Computed values

r2SCAN+rVV10 predicts that C11H9ClN4O4 (P-1) has an average Bader charge of C of 0.46 e, an average Bader charge of H of 0.27 e, an average Bader charge of O of -0.88 e, an average Bader charge of N of -0.91 e and an average Bader charge of Cl of -0.23 e.

r2SCAN meta-GGA predicts that intermetallic YPb3 (Pm-3m) has an average Bader charge of Y of 1.55 e and an average Bader charge of Pb of -0.52 e.

r2SCAN meta-GGA gives Fe2SbTe3 (Pm) an average Bader charge of Fe of 0.23 e, an average Bader charge of Sb of 0.12 e and an average Bader charge of Te of -0.19 e.

r2SCAN+rVV10 predicts that Ba3Pd2Sb4 (barium palladium antimonide) (C2/m) has an average Bader charge of Ba of 1.31 e, an average Bader charge of Pd of -0.73 e and an average Bader charge of Sb of -0.62 e.

r2SCAN+rVV10 gives Cs4V2Se7 (cesium vanadium selenide) (C2/m) an average Bader charge of Cs of 0.81 e, an average Bader charge of V of 1.44 e and an average Bader charge of Se of -0.88 e.

r2SCAN meta-GGA gives intermetallic Y3ZnIn2 (P4/mmm) an average Bader charge of Y of 1.43 e, an average Bader charge of Zn of -1.43 e and an average Bader charge of In of -1.43 e.

r2SCAN+rVV10 predicts that PbU2Se5 (P21/c) has an average Bader charge of Pb of 1.03 e, an average Bader charge of U of 1.98 e and an average Bader charge of Se of -1.00 e.

r2SCAN meta-GGA gives Ca2ZnRhO5 (calcium zinc rhodium oxide) (Cmc21) an average Bader charge of Ca of 1.58 e, an average Bader charge of Zn of 1.28 e, an average Bader charge of Rh of 1.51 e and an average Bader charge of O of -1.19 e.

r2SCAN+rVV10 gives YIn3Se6 (P21/m) an average Bader charge of Y of 1.94 e, an average Bader charge of In of 1.24 e and an average Bader charge of Se of -0.95 e.

r2SCAN meta-GGA predicts that NdTaO4 (neodymium tantalum oxide) (C2/c) has an average Bader charge of Nd of 2.29 e, an average Bader charge of Ta of 2.94 e and an average Bader charge of O of -1.31 e.

r2SCAN meta-GGA predicts that intermetallic LaAgSn2 (P4/nmm) has an average Bader charge of La of 1.42 e, an average Bader charge of Ag of -0.47 e and an average Bader charge of Sn of -0.47 e.

r2SCAN+rVV10 gives K3Pr2ErTe6 (potassium praseodymium erbium telluride) (C2/m) an average Bader charge of K of 0.79 e, an average Bader charge of Pr of 1.79 e, an average Bader charge of Er of 1.82 e and an average Bader charge of Te of -1.30 e.

r2SCAN+rVV10 gives ZnInCl5 (C2/c) an average Bader charge of Zn of 1.20 e, an average Bader charge of In of 1.77 e and an average Bader charge of Cl of -0.59 e.

r2SCAN meta-GGA gives Ca2PtCu (Amm2) an average Bader charge of Ca of 1.35 e, an average Bader charge of Pt of -1.80 e and an average Bader charge of Cu of -0.90 e.

r2SCAN meta-GGA predicts that intermetallic La4Pd12Al (Im-3m) has an average Bader charge of La of 1.55 e, an average Bader charge of Pd of -0.66 e and an average Bader charge of Al of 1.74 e.

r2SCAN meta-GGA predicts that SmNiSb2 (samarium nickel antimonide) (P4/nmm) has an average Bader charge of Sm of 1.55 e, an average Bader charge of Ni of -0.35 e and an average Bader charge of Sb of -0.60 e.